First-principles data

crystal & symmetry & system & theory & remark & surface formation energy [J m-2] \\
\hline
YbPdPb & P-62m & (10-10) surface, 13.5 Å film & HSE06 hybrid DFT & doubtful: it includes the strain energy of another functional's geometry & 0.9 \\